First-principles data

crystal & symmetry & case & functional & remark & result & lab value \\
\hline
Co5Pd & No. 155 & - & SevenNet-0 (machine-learned potential) & - & lowest optical phonon frequency at Γ (imaginary shown as negative) 88.50 1/cm & - \\
aluminum nitride & - & -1.2% strain applied along the [0001] axis & DFT-PBEsol & - & lowest optical phonon frequency at Γ (imaginary shown as negative) 239.0 1/cm; mean high-frequency relative permittivity 4.549; long-wavelength refractive index n∞ averaged over polarisation directions 2.133; linear birefringence (e-ray index minus o-ray index) 0.051 & unstrained AlN (P63mc): electronic permittivity = 4.6, refractive index = 2.15 (at 413.3 nm) \\
orthorhombic ZnGeN2 & Pna21 & - & DFT-PBEsol & - & lowest optical phonon frequency at Γ (imaginary shown as negative) 125.4 1/cm; mean high-frequency relative permittivity 6.013; long-wavelength refractive index n∞ averaged over polarisation directions 2.452 & ZnGeN2 (Pna21): refractive index = 2.34 (film, at 632.8 nm, in the basal plane, TM guided mode, assumed to be n_y) \\
ordered Ge0.125Si0.875 & No. 115 & (001) biaxial strain, ε = -2% & revPBE & - & lowest optical phonon frequency at Γ (imaginary shown as negative) 100.7 1/cm & - \\
Sc3GaN4 & R-3m & on the lattice of Sc3InN4 & DFT-PBEsol & - & lowest optical phonon frequency at Γ (imaginary shown as negative) 72.13 1/cm; mean high-frequency relative permittivity 10.42; long-wavelength refractive index n∞ averaged over polarisation directions 3.228 & - \\
Mg2SnGeO6 & R3 & - & PET-OMat-S (machine-learned potential) & - & lowest optical phonon frequency at Γ (imaginary shown as negative) 195.8 1/cm & - \\
ordered Ge0.5Si0.5O2 & No. 173 & lattice parameters set to SnSiO4 values & rigid-ion Morse (force field) & doubtful & lowest optical phonon frequency at Γ (imaginary shown as negative) 87.86 1/cm & - \\
rutile titanium dioxide & - & +1% strain applied along the [001] axis & DFT-PBE & - & lowest optical phonon frequency at Γ (imaginary shown as negative) -117.2 1/cm; mean high-frequency relative permittivity 8.007; long-wavelength refractive index n∞ averaged over polarisation directions 2.830 & unstrained TiO2 (rutile, P42/mnm): electronic permittivity = 7 (single crystal, direction not clearly stated), refractive index = 2.616 (at 589 nm, lower of two principal indices) \\
cubic calcium titanate & No. 221 & at 8 gigapascals & BLYP & - & lowest optical phonon frequency at Γ (imaginary shown as negative) -104.6 1/cm & - \\
B2AsSb & P3m1 & -2.4% biaxial strain in the (0001) plane & PW91 & - & lowest optical phonon frequency at Γ (imaginary shown as negative) 106.9 1/cm & - \\
GePtSi3Ti3 & No. 6 & - & PET-OMat-S (machine-learned potential) & - & lowest optical phonon frequency at Γ (imaginary shown as negative) 94.81 1/cm & - \\
O8TaW2 & No. 38 & - & PET-OMat-S (machine-learned potential) & - & lowest optical phonon frequency at Γ (imaginary shown as negative) -35.57 1/cm & - \\
ordered Ta1.5Nb0.5Se5 & No. 99 & - & MACE-MPA-0 (machine-learned potential) & - & lowest optical phonon frequency at Γ (imaginary shown as negative) -62.49 1/cm & - \\
Co2PtPd & P4mm & - & EAM (force field) & - & lowest optical phonon frequency at Γ (imaginary shown as negative) 37.56 1/cm & - \\
ordered HfGe0.5Si0.5O4 & No. 12 & - & SevenNet-l3i5 (machine-learned potential) & - & lowest optical phonon frequency at Γ (imaginary shown as negative) 80.77 1/cm & - \\
B2 RuTi & No. 221 & +2% strain applied along the [001] axis & SevenNet-l3i5 (machine-learned potential) & - & lowest optical phonon frequency at Γ (imaginary shown as negative) 144.6 1/cm & - \\
AsBrTa & No. 187 & - & DFT (LDA) & - & lowest optical phonon frequency at Γ (imaginary shown as negative) 14.17 1/cm & - \\
vacancy-ordered double perovskite Cs2TeCl6 & Fm-3m & - & DFT (r2SCAN) & - & lowest optical phonon frequency at Γ (imaginary shown as negative) 46.51 1/cm; mean high-frequency relative permittivity 3.121; long-wavelength refractive index n∞ averaged over polarisation directions 1.766; linear birefringence (e-ray index minus o-ray index) 0.000 & - \\
ClGa3O4 & No. 123 & - & MACE-MPA-0 (machine-learned potential) & - & lowest optical phonon frequency at Γ (imaginary shown as negative) -183.2 1/cm & - \\
Ge3SSe2 & P-3m1 & - & MACE-MPA-0 (machine-learned potential) & - & lowest optical phonon frequency at Γ (imaginary shown as negative) -55.05 1/cm & - \\
La2O6PbTi & No. 148 & - & DFT-PBE & - & lowest optical phonon frequency at Γ (imaginary shown as negative) 68.09 1/cm; mean high-frequency relative permittivity 6.167; long-wavelength refractive index n∞ averaged over polarisation directions 2.483; linear birefringence (e-ray index minus o-ray index) -0.091 & - \\
BiSSbTe2 & No. 160 & - & DFT (LDA) & - & lowest optical phonon frequency at Γ (imaginary shown as negative) 51.50 1/cm & - \\
YPbPS & P4/mmm & -4.5% biaxial strain in the (001) plane & MACE-MPA-0 (machine-learned potential) & - & lowest optical phonon frequency at Γ (imaginary shown as negative) 27.86 1/cm & - \\
ordered ZnGa0.5Al1.5O4 & No. 8 & - & SevenNet-l3i5 (machine-learned potential) & - & lowest optical phonon frequency at Γ (imaginary shown as negative) 107.3 1/cm & - \\